formula & symmetry & system & method & remark & result & experiment \\
\hline
palladium platinum sulfide Pd4PtS & C2/m & - & MGGAC & - & near-Fermi-level density of states (DOS, window half-width ≈ 0.2 eV) 0.721 states/eV per atom & - \\
Ag2Al2S2TeSe & P1 & 58% unlike-species pairs, P1 ordering & HSE06 & - & relative energy vs. the P1 ordering with 67% heteroatomic pairs 76.89 meV/atom & - \\
cesium magnesium iridium chloride CsMgIrCl6 & P312 & - & PBEsol & - & polycrystalline shear modulus in the Voigt-Reuss-Hill approximation 8.55 GPa; E_VRH 22.43 GPa; stiffness matrix element C11 37.93 GPa; stiffness matrix element C12 14.93 GPa; stiffness matrix element C13 12.29 GPa & - \\
CeZnMg intermetallic & P6_3/mmc & - & PBEsol & - & near-Fermi-level density of states (DOS, window half-width ≈ 0.2 eV) 2.237 states/eV per atom; spin polarisation in the vicinity of the Fermi level 54.21 %; largest on-site spin moment 0.724 μ_B & - \\
vanadium gallium carbide V6Ga2C & I4/mmm & - & PET-MAD-S 1.6 (machine-learned potential) & - & bulk modulus B 178 GPa & - \\
LiH3N3C3Se3Cl & R3m & - & MACE-MPA-0 (machine-learned potential) & doubtful: it relaxed to a cell whose proportions differ from the given one's by over 8% & lowest optical-branch frequency at the BZ center (negative for an imaginary mode) -68.26 1/cm & - \\
C18H12N4 & P-1 & +3% biaxial strain in (001), no Poisson relaxation & non-SCC DFTB+LJ (tight binding) & doubtful & hole conductivity effective mass (directional harmonic mean) 7.603 m₀ & - \\
cobalt palladium selenide Co2PdSe4 & P-1 & chemically ordered, P-1 & HSE06 & - & computed band-gap energy 0.00 eV & - \\
MnPt4Ni3 & I4/mmm & - & PBEsol+DMFT & - & maximum PM-phase persistent d-shell moment 3.678 μ_B; largest instantaneous d-shell magnetic moment 3.834 μ_B & - \\
Hg2ZnSeTe2 & P3m1 & - & TASK & - & computed band-gap energy 0.15 eV & - \\
calcium copper mercury phosphide Ca3Cu2Hg2P4 & P-3m1 & - & BEEF-vdW & doubtful: the gap is so narrow that the bands may be inverted & conduction-band effective mass 0.09 m₀ & - \\
V6NiBi2 intermetallic & P-62m & using the Ti6NiBi2 cell parameters & PBEsol & - & total magnetic moment per atom 0.06 μB per atom & - \\
CAl4Br6O & R3m & - & rVV10 & - & computed band-gap energy 2.03 eV & - \\
CrCu5 intermetallic & P4/mmm & - & r2SCAN & not the ground state; doubtful & volume per atom 11.4 Å³/atom & - \\
lanthanum titanium oxide LaTiO3 & Imma & using the LaGaO3 cell parameters & HSEsol & - & computed band-gap energy 0.00 eV & unstrained LaTiO3 (phase not stated): band gap = 0.2 eV (antiferromagnetic insulating state, below 125 K) \\
lead nickel tungsten oxide Pb2NiWO6 & C2/m & - & CHGNet 0.3.0 (machine-learned potential) & without LO-TO splitting & top zone-centre optical mode 796 1/cm & - \\
scandium copper oxide ScCu2O4 & I4_1/a & using the GdCu2O4 cell parameters & PBEsol & - & shear sound speed (polycrystalline) 2.233 km/s; θ_D from the mean sound velocity 338.0 K & - \\
α-Ti & - & shear strain of +6.75% between the [0001] and [11-20] directions & SG4 & - & Fermi velocity averaged over the Fermi surface 2.638 10⁵ m/s; strain energy per atom 10.63 meV/atom; shear stress 2.858 GPa & - \\
sodium yttrium bismuth oxide Na2YBiO4 & P2/m & - & PBEsol & without LO-TO splitting & top zone-centre optical mode 469 1/cm & - \\
Cd5SnSTeSe4 & Cm & - & HSE06 & - & computed band-gap energy 0.00 eV & - \\
Ta5S8 & C2/m & +0.8% biaxial strain in the (100) plane & rev-vdW-DF2 & - & volume per atom 18.1 Å³/atom & - \\
La2YScO6 & P21/c & +1.6% biaxial strain in the (001) plane & PBEsol & - & volume per atom 14.3 Å³/atom & - \\
rubidium aluminum fluoride Rb3AlF6 & I4/mmm & - & r2SCAN & doubtful & hole conductivity effective mass (directional harmonic mean) 6.512 m₀ & - \\
MnP-type MoAs & - & +2% (001) biaxial strain & MS1 & - & near-Fermi-level density of states (DOS, window half-width ≈ 0.2 eV) 0.544 states/eV per atom & - \\